DFT results

r2SCAN run on B atom at the [1-100]-axis symmetric tilt grain boundary on the (11-24) plane of hcp Ru, Ru-site substitution, d = 1.2 Å from the GB plane, GB area per solute 0.65 nm² (remark: this method missed its lab check) finished: segregation energy from an interstitial site in bulk Ru (negative if bound) = -0.82 eV
r2SCAN run on C at the coincidence interface of Ru(0001) with N-terminated TiN(111), substituting on the most open Ru site, one solute atom per 1.01 nm², matched at 16:13 surface cells, rotated by 13.9°, TiN strained by 0.3% and 0.3% (remark: not checked against measurements; an idealized interface, with no sites tried inside the TiN; the solute relaxes over 1 Å off that site) finished: segregation energy from an interstitial site in bulk Ru (negative if bound) = 1.84 eV